* monoclinic HfTi<sub>2</sub>NiSi<sub>4</sub> in Pm: LAK (remark: doubtful: it includes the strain energy of another functional's geometry) ΔH<sub>f</sub> -0.46 eV per atom
* Nb2Mn3Al in P4/mmm, on the lattice of V2Mn3Al: DFT-r2SCAN magnetic moment 0.68 μB/atom
* tetragonal ScZrTaO<sub>6</sub> in P4<sub>2</sub>nm: mBEEF (remark: doubtful: it includes the strain energy of another functional's geometry) ΔH<sub>f</sub> -3.52 eV per atom
* chalcopyrite BeCN<sub>2</sub> in I-42d: MS0 mean atomic volume 6.1 Å^3/atom
* InAlSb2 in R3m: GW (G0W0@PBE) theoretical band gap E<sub>g</sub> 0.99 eV
* orthorhombic TiSb<sub>4</sub> in Ibam: r2SCAN+D3(BJ) theoretical band gap E<sub>g</sub> 0.00 eV
* tetragonal Mn<sub>4</sub>Co<sub>2</sub>SnSi in P-4m2: PBEsol+DMFT maximum dynamically screened moment of a d shell in the paramagnetic state 3.080 μB, maximum equal-time d-shell moment 3.331 μB
* monoclinic ScS<sub>2</sub> in C2/m: r2SCAN+D3(BJ) ΔH<sub>f</sub> -1.89 eV per atom